Simulation summary

According to DFT-HSE06, Sn-site Li in D019 SnTi3 (1 out of 6) (remark: doubtful: it includes the strain energy of another functional's geometry) has an energy of substitution of 2.45 eV.

At the DFT (LDA) level, N substituting for S (4-fold site) in Pd3S8 (R-3) (1 in 24) (remark: doubtful: it includes the strain energy of another functional's geometry) shows an energy of substitution of 1.19 eV.

According to DFT-HSE06, Hf substituting for Sc (10-fold site) in Sc3FeSi3 (C2/m) (1 in 18) has an energy of substitution of -0.10 eV.

At the rMS-RPBEl level, Zr substituting for Ti in TiSn2S2Se4 (P-3m1) (1 in 4) (remark: doubtful: it includes the strain energy of another functional's geometry) shows an energy of substitution of -0.82 eV.

According to DFT-r2SCAN, Ti-site Bi in eta-carbide-type Cu3Ti3O (1 out of 12) has an energy of substitution of 2.27 eV.

According to DFT-r2SCAN, Ag-site Ge in α′-InAg3 (No. 221) (1 out of 24) (remark: doubtful) has an energy of substitution of 0.69 eV.

At the r²SCAN+rVV10 level, Ti-site vanadium (site 2 of 2) in D024 Pd3Ti (1 out of 12) (remark: doubtful: it includes the strain energy of another functional's geometry) shows an energy of substitution of 1.54 eV.

According to r²SCAN+D3(BJ)-ATM, Si-site Bi (site 2 of 2) in MoSi7C8 (No. 119) (1 out of 14) has an energy of substitution of 5.64 eV.

At the MS0 level, Sb-site Ge in RhSbSe (No. 198) (1 out of 16) (remark: doubtful: it includes the strain energy of another functional's geometry) shows an energy of substitution of 0.97 eV.

At the DFT-PBEsol level, Nb-site Ta in C14 Co2Nb (No. 194) (1 out of 12) shows an energy of substitution of -0.19 eV.

At the N12 level, vanadium-site Mo in V2ZrB2 (No. 139) (1 out of 10) shows an energy of substitution of 0.15 eV.

At the DFT-HSE06 level, Pd substituting for Ni (3-fold site) in Ti4NbNi3Ge4 (Pm) (1 in 6) shows an energy of substitution of -0.48 eV.

At the r²SCAN+SOC level, Sb substituting for Sn in YScPd4Sn2 (R-3m) (1 in 8) (remark: doubtful: it includes the strain energy of another functional's geometry) shows an energy of substitution of -0.05 eV.

At the DFT-HSE06 level, S-site P in stannite SnCdAg2S4 (1 out of 16) (remark: doubtful: it includes the strain energy of another functional's geometry) shows an energy of substitution of 1.91 eV.

According to DFT (LDA), Zn-site Ga in ZnSnCdO3 (No. 11) (1 out of 4) (remark: doubtful: it includes the strain energy of another functional's geometry) has an energy of substitution of -0.55 eV.

According to DFT-HSE06, Pd-site Au in GaPdY2 (No. 11) (1 out of 8) has an energy of substitution of 0.24 eV.

According to r²SCAN+D3(BJ), Ti-site Sb (site 2 of 2) in TiBaO3 (No. 20) (1 out of 6) has an energy of substitution of 6.27 eV.

At the DFT (LDA) level, Ga substituting for Ge (next to 2 C and 2 Ge) in Ge4SiC (I-4m2) (1 in 20) shows an energy of substitution of -0.25 eV.

According to DFT-PBEsol, S-site I in Hf2S (No. 194) (1 out of 8) has an energy of substitution of 3.57 eV.

At the DFT-r2SCAN level, Sn-site Zn in Sn2Ga3PtCa3 (No. 157) (1 out of 6) shows an energy of substitution of 0.69 eV.

At the r²SCAN+rVV10 level, Al-site Zr in L10 AlMn (1 out of 16) (remark: doubtful: it includes the strain energy of another functional's geometry) shows an energy of substitution of 0.93 eV.

At the DFT-r2SCAN level, S-site N (site 2 of 5) in Zn7CdS5Se3 (No. 156) (1 out of 15) shows an energy of substitution of 3.81 eV.

According to vdW-DF-cx, Lu substituting for Pt in 1T-PtSe2 (P-3m1) (1 in 9) has an energy of substitution of -2.72 eV.

According to DFT-r2SCAN, S substituting for Se (4-fold site) in NaSe2 (I-42d) (1 in 32) has an energy of substitution of -0.03 eV.

At the DFT (LDA) level, Te-site I in Ga3InTeSe3 (No. 156) (1 out of 4) (remark: doubtful: it includes the strain energy of another functional's geometry) shows an energy of substitution of 0.15 eV.

At the SevenNet-l3i5 (machine-learned potential) level, Ni-site Pt (6-fold site) in Ni7CaSr2B2 (No. 12) (1 out of 21) shows an energy of substitution of -1.38 eV.

According to optB86b-vdW, Hf-site Pd in cotunnite HfO2 (No. 62) (1 out of 8) (remark: doubtful: it includes the strain energy of another functional's geometry) has an energy of substitution of 10.70 eV.

According to PET-OMat-S (machine-learned potential), P-site Sb in Be2GeSiP4 (No. 82) (1 out of 16) has an energy of substitution of 1.41 eV.

At the vdW-DF-cx level, Rh-site Fe in PtRhV6 (No. 200) (1 out of 4) (remark: doubtful: it includes the strain energy of another functional's geometry) shows an energy of substitution of 0.38 eV.

According to PET-OMat-S (machine-learned potential), N-site C (site 2 of 5) in AlN (No. 160) (1 out of 35) has an energy of substitution of 4.32 eV.

According to DFT-r2SCAN, Al-site Si in Al2GaY (No. 123) (1 out of 16) has an energy of substitution of 0.37 eV.

At the DFT-HSE06 level, Ge-site Ga in Pd3BaGe (No. 74) (1 out of 6) shows an energy of substitution of -0.05 eV.